crystal & space group & theory & theoretical band gap E$_{g}$ [eV] \\
\hline
Ga$_{2}$Ir$_{3}$Ta$_{2}$ScLi$_{3}$As & No. 44 & HSE06 & 1.60 \\
MoZn$_{3}$N$_{4}$ & No. 31 & HSE06 & 3.29 \\